Computed values

PBE predicts that orthorhombic Ba2OTl in Cmme has a formation energy of -1.4 eV per atom.

r²SCAN predicts that hexagonal CoCuNiPt3 in P-6 has a formation energy of 0.0 eV per atom.

r²SCAN predicts that MgB2O4 in Ama2 has a static dielectric constant of 9.

r²SCAN predicts that orthorhombic LaNb2O6 in Cmmm has a density of 5.60 g/cm³, an energy above competing phases of 27 meV/atom, a cohesive energy of 6.95 eV/atom and a states at Fermi level of 0.24 per eV per atom.

r²SCAN predicts that PdPtAl in Pnma has a magnetic moment of 0.0 μB per atom.

PBE predicts that tetragonal GeLi2S4Sr in I-42m has a formation energy of -1.3 eV per atom.

r²SCAN predicts that WRe in Pm-3m has a density of 20.03 g/cm³, an energy above competing phases of 75 meV/atom, a cohesive energy of 7.69 eV/atom and a states at Fermi level of 0.78 per eV per atom.

PBE predicts that tetragonal La4Pd3Sb8 in P-42m has a formation energy of -0.9 eV per atom.

an independent-particle absorption spectrum (r²SCAN, shifted to G0W0's gap) predicts that Ga5Al(BO3)6 in P-1 (gap: G0W0, wavelength: 265, thickness: 500) has a calculated height of the onset of absorption above the band gap of 0.02 eV, a refractive index at 265 nm of 1.81 and a birefringence at 265 nm of 0.092.

r²SCAN predicts that Cs2NiP2 in Cmcm has a formation energy of -0.6 eV per atom.

r²SCAN+rVV10 predicts that tetragonal I6PtSn in P4_2/mcm has a formation energy of -0.1 eV per atom.

When Si3N4 (Fd-3m) is measured, the density is 4.012 g/cm³ (γ (cubic spinel), polycrystal). When Si3N4 (α, P31c) is measured, the cohesive energy is 5.9124 eV per atom. PBE predicts that γ-silicon nitride in Fd-3m has a density of 3.94 g/cm³, an energy above competing phases of 143 meV/atom and a cohesive energy of 5.89 eV/atom.